Calculated properties

| Compound | System | Theory | Remark | Antisite segregation energy to the free CoSi fracture surface relative to a substitutional site in bulk CoSi (negative if bound) [eV] |
|---|---|---|---|---|
| Si substituting for Co at the coincidence interface of B20 CoSi(001) with Ru(0001) | one antisite defect in every 0.96 nm², 5:15 surface cells coincident, 11.6° twist, Ru lattice strained by 2.5% and -1.4% | r2SCAN | not checked against measurements; an idealized interface, with no sites tried inside the Ru; the host has moments that may be an artifact; the interface was relaxed in a higher electronic state; the conductor would break within itself first | -2.50 |